[rev-vdW-DF2] decomposition of RuCl2(CO)3* to RuCl(CO)3* + Cl* on Ru/Si-terminated RuSi(110) in the CsCl structure type, preloaded with 5.1 Cl/nm², 0.97 nm² of surface per periodic cell (remark: this method missed its lab check on clean surfaces' barriers; the surface itself rearranges; an adsorbed state may be short-lived; the layer rearranges into a higher form than its reference, and a lower one may exist): barrier height from the adsorbed reactant to the transition state = 0.27 eV